Simulation summary

| Formula | Space group | System | Method | Remark | Hole effective mass m$_{h}$* harmonically averaged over directions [m0] |
|---|---|---|---|---|---|
| CaSnO3 | Pm-3m | on the lattice of CaTiO3 | mBJ | doubtful | 1.148 |